DFT results

Task: estimate the hybrid DFT (HSE06) result for beryllium on the carbon site (Be(C)) in 4H-SiC (at the 2a Wyckoff position, CN = 4 (Si), d_avg = 1.89 Å, Δμi = 0 for all exchanged species, referenced to the pure elements) (remark: not checked against measurements).
Answer: formation energy with Fermi level in mid gap 5.83 eV, most stable charge with Fermi level in mid gap 0.00 e, formation energy with Fermi level at valence band top (charge +4) 1.99 eV, formation energy with Fermi level at valence band top (charge +3) 2.74 eV, formation energy with Fermi level at valence band top (charge +2) 3.60 eV and formation energy with Fermi level at valence band top (charge 0) 5.83 eV

Task: estimate the rev-vdW-DF2 result for the reaction OH* → H* + O* on Ru(10-15) (remark: not checked against measurements).
Answer: reaction energy (each species adsorbed separately) -0.39 eV

Q: What does LAK give for cementite-type Pd3P (at the r2SCAN equilibrium geometry, lattice constants ordered c < a < b)?
A: The mean Fermi velocity is 5.26 ×10⁵ m/s.

Task: estimate the hybrid DFT (HSE06) result for the lithium–vacancy complex (Li(Zn)–V(Zn)) in zincite (ZnO) (lowest-energy configuration for each charge state) (remark: the pair may not be bound; not checked against measurements).
Answer: change in formation energy at a hydrostatic volume change of -1.5% (charge -3, Fermi level at the valence band top) 3 meV, change in formation energy at a hydrostatic volume change of +1.5% (charge -3, Fermi level at the valence band top) -32 meV, change in formation energy at -2% biaxial strain in the (001) plane (charge -3, Fermi level at the valence band top) -29 meV, change in formation energy at +2% biaxial strain in the (001) plane (charge -3, Fermi level at the valence band top) -98 meV, change in formation energy at -1% strain under uniaxial stress along [100] in the most favourable orientation (charge -3, Fermi level at the valence band top) -51 meV and change in formation energy at +1% strain under uniaxial stress along [100] in the most favourable orientation (charge -3, Fermi level at the valence band top) -59 meV

Q: What does CCSD(T)//ωB97X-D3(BJ) give for the gas-phase ion-pair formation e⁻ + Zn(SiMe3) → Zn⁺ + SiMe3⁻ + e⁻ (remark: not checked against measurements)?
A: The thermochemical threshold energy at 0 K is 9.10 eV.

Task: estimate the LAK on r2SCAN geometries result for an O atom (bonded to 3 In and 1 Zn; 3.71 Å from the defect) at an O vacancy (charge +2; the missing O was bonded to 3 In; nearest metals In at 2.3 Å, In at 2.5 Å, In at 3.0 Å, In at 3.2 Å and In at 3.3 Å) in amorphous phase of In-Ga-Zn-O with 5:1:6 cation stoichiometry (remark: such values missed their lab check; a learned potential made the glass; includes a lasting rearrangement of the glass).
Answer: quadrupole coupling C_Q of ¹⁷O -1.22 MHz

Task: estimate the r2SCAN+rVV10 result for the reaction Ru(EtCp)(dmpd) → Ru(dmpd)* + EtCp* (Ru(EtCp)(dmpd) = (2,4-dimethylpentadienyl)(ethylcyclopentadienyl)ruthenium) at a full inhibitor layer of trimethoxy(propyl)silane (bound by Si(nPr)(OMe)3 → SiC5H13O2* + CH3O*; 1.7 per nm²) on clean TiN(100) surface (supercell area of 1.78 nm²) (remark: not checked against measurements; from a constrained structure, not a true saddle).
Answer: transition-state energy (relative to the separated reactants) 2.61 eV and shift of the transition-state energy by the inhibitor (inhibited less uninhibited surface, each at its best site) 2.34 eV

Task: estimate the transition-state theory on rev-vdW-DF2//r2SCAN+rVV10 result for the reaction OH* + OctSH → C8H17S* + H2O (OctSH = 1-octanethiol) on amorphous SiO2 with 4.1×10¹⁴ OH/cm² (at a gas pressure of 10 Pa, in a 2.90 nm² simulation cell) (remark: not checked against measurements; one patch of a glass that a learned potential made; the slab has a lower form).
Answer: Arrhenius activation energy of desorption of the gaseous product (250 °C) 0.44 eV and log10 of the rate constant of desorption of the gaseous product in s⁻¹ (250 °C) 11.2

Task: estimate the RPBE ΔSCF on r2SCAN+rVV10 geometries result for a C atom (bonded to O, and to 3 Rh of the surface) of intact adsorbed CO on adsorbate-free Rh (111) facet (adsorbate coverage of 1.01 per nm²).
Answer: core-level C 1s binding energy (from the Fermi level, calibrated to one measured line) 285.20 eV

Q: What does DFT (r2SCAN) give for an O atom (bonded to 1 In and 3 Zn; 3.36 Å from the defect) at an O vacancy (charge +2; the missing O was bonded to 1 In, 1 Ga and 1 Zn; nearest metals Zn at 2.1 Å, Ga at 2.7 Å, In at 2.9 Å, Zn at 3.4 Å and Ga at 3.5 Å) in amorphous phase of In-Ga-Zn-O with 1:2:1 cation stoichiometry (remark: such values missed their lab check; a learned potential made the glass; includes a lasting rearrangement of the glass)?
A: The quadrupole coupling C_Q of ¹⁷O is -1.56 MHz and the field-gradient asymmetry η is 0.63.

Q: What does DD-PBE0 on r2SCAN+rVV10 geometries give for Si-substituted anatase TiO2 (1 Si on Ti sites per 8 formula units) (-2% biaxially strained (101) film, Cm structure) (remark: not checked against measurements)?
A: The calculated band gap is 3.32 eV.

Q: What does transition-state theory on rev-vdW-DF2//r2SCAN+rVV10 give for the reaction Ru(EtCp)2 → C14H17Ru* + H* (by C-H scission, and then H2O leaves to the gas; Ru(EtCp)2 = bis(ethylcyclopentadienyl)ruthenium) at a full inhibitor layer of acetylacetone (enol) (bound by Hacac + OH* → C5H7O2* + H2O; 2.8 per nm²) on Cu2O(100) with a bridging OH density of 5.6 nm⁻², as a model of the native oxide on Cu (at a gas pressure of 10 Pa, in a 1.43 nm² simulation cell) (remark: not checked against measurements; the product can fall back, so it assumes a further step that takes 1 s; with estimated vibrations)?
A: The log10 of the net rate per site in s⁻¹, ignoring competing reactions (150 °C) is -34.6, the log10 of the net rate per site in s⁻¹, ignoring competing reactions (250 °C) is -27.7 and the log10 of the net rate per site in s⁻¹, ignoring competing reactions (350 °C) is -22.8.

Q: What does ωB97M-V/SMD//B3LYP-D4 with no outer waters give for [Si(C6H4O2)2(OH)2]²⁻(aq) (octahedral, singlet, ligand bound by 4 phenolic O; ligand, in any protonation state: catecholate)?
A: The intrinsic atomic orbital charge on Si is 1.80 e, the mean intrinsic atomic orbital charge per catecholate ligand is -1.31 e, the mean intrinsic atomic orbital charge per hydroxide ligand is -0.59 e and the intrinsic atomic orbital charge on the most positive H is 0.379 e.

Q: What does r2SCAN ΔSCF on r2SCAN+rVV10 geometries give for a C atom (bonded to 2 H, O and C; one of 3 alike) of intact adsorbed (3-aminopropyl)triethoxysilane on hydroxylated (-111) face of monoclinic-phase HfO2 bearing 2.3 terminal and 2.3 bridging OH groups per square nanometer (adsorbate coverage of 0.76 per nm²) (remark: not checked against measurements; partly dissociated, with a bond stretched by over 18%; a bond of the surface opens)?
A: The core-level C 1s binding-energy shift (relative to C bonded to 2 H, O and C in gaseous APTES) is -0.73 eV, the initial-state part of the C 1s shift (relative to C bonded to 2 H, O and C in gaseous APTES) is 0.48 eV and the final-state (screening) part of the C 1s shift (relative to C bonded to 2 H, O and C in gaseous APTES) is -1.21 eV.

Q: What does ωB97M-V//ωB97X-D3(BJ) give for the gas-phase dissociative electron attachment e⁻ + MgHEt → MgH⁻ + C2H5 (remark: not checked against measurements)?
A: The thermochemical threshold energy at 0 K is 1.63 eV.

Q: What does r2SCAN+rVV10 give for wurtzite AlN ((0001) film at +3% biaxial strain, single domain) (remark: not checked against measurements)?
A: The piezoelectric constant e33 is 2.13 C/m², the piezoelectric constant e31 is -0.44 C/m², the piezoelectric constant e15 is -0.12 C/m² and the piezoelectric constant e31,f of a clamped film is -1.20 C/m².

Q: What does HSE06 ΔSCF on r2SCAN geometries give for the nearest metal to an H on metal at an O vacancy holding one H (charge -1; with two electrons trapped on metals) in amorphous Ga-Zn oxide (Ga:Zn = 5:1) (remark: not checked against measurements; a learned potential made the glass; without the cell's charged background, about 0.2 eV higher per unit of positive charge; most sites are probably less stable than at charge +1)?
A: The core-level Ga 2p binding-energy shift (relative to its element's mean in the defect-free film, mean over 4 sites where that is Ga) is -0.55 eV, the core-level Ga 2p binding-energy shift (relative to its element's mean in the defect-free film, lowest of 4 sites where that is Ga) is -0.82 eV and the core-level Ga 2p binding-energy shift (relative to its element's mean in the defect-free film, highest of 4 sites where that is Ga) is -0.34 eV.

Task: estimate the one-shot HSE06 on r2SCAN+rVV10 orbitals and geometries result for a slab model of the orthorhombic Pca21 Hf0.5Zr0.5O2 (100) surface (free-standing, 6 cation layers) (polar axis c, Hf and Zr in alternate planes, 1×2 cell, bare, doped with 2 N for O and 1 O vacancy per 51 Å² cell, dopants in the outermost cation layer at the face with the lower vacuum level before doping) (remark: the same calculation in r2SCAN+rVV10 missed its lab check; the doped film is only metastable; the doped film is only metastable with the dopants in the middle).
Answer: segregation energy from the film's middle (negative if favorable) -0.478 eV per N

Task: estimate the scalar-relativistic PBE0 result for an isolated pair of neutral Se and Pt atoms (lowest electronic state found, relative to the separate atoms) (remark: not checked against measurements).
Answer: interaction energy (0.35 Å apart) 9070.4 eV, interaction energy (0.4 Å apart) 6229.3 eV, interaction energy (0.45 Å apart) 4396.5 eV, interaction energy (0.5 Å apart) 3135.9 eV, interaction energy (0.6 Å apart) 1642.9 eV and interaction energy (0.7 Å apart) 926.2 eV

Q: What does DFT (r2SCAN) give for a single layer of NbOI2-type NbOBr2 (unpolarized state clamped to the polar lattice, -4% equibiaxial strain) (remark: not checked against measurements; it has no polar well)?
A: The energy relative to the polar form is 0.0 meV per 8-atom cell.

Task: estimate the r2SCAN+rVV10//rev-vdW-DF2 result for the reaction CH* → C* + H* on Si-terminated C49-TiSi2(021) (axes a < c < b) (remark: not checked against measurements).
Answer: reaction energy (each species adsorbed separately) 0.19 eV

Task: estimate the r2SCAN+rVV10//rev-vdW-DF2 result for Al(CH3)2Cl adsorbed on the CH3-precovered Al-terminated θ-CuAl2(001) surface (6.8 CH3/nm²) (A = 1.46 nm²) (remark: a rough estimate, and no saddle).
Answer: energy to press the molecule through the layer, relative to the gas 0.18 eV

Q: What does optB88-vdW//r2SCAN+rVV10 give for MoCl5 adsorbed on a full inhibitor layer of diethyl sulfide (bound by Et2S → C2H5S* + C2H5*; 2.7 per nm²), less one molecule per cell, on bare (110) face of tungsten (supercell area of 1.48 nm²) (remark: not checked against measurements; the inhibitors move aside, over an unknown barrier)?
A: The molecular adsorption energy (negative if bound) is -5.79 eV.

Q: What does r2SCAN+rVV10 give for NH3 on hydroxylated monoclinic ZrO2(001) with 7.5 bridging OH per nm² (non-dissociative adsorption, θ = 0.93 nm⁻²)?
A: The shortest bond from adsorbate N to surface Zr is 2.41 Å, the shortest hydrogen bond (N-H···O, from the adsorbate's H to the acceptor) is 2.21 Å and the largest change in N-H bond length on adsorption is 0.009 Å.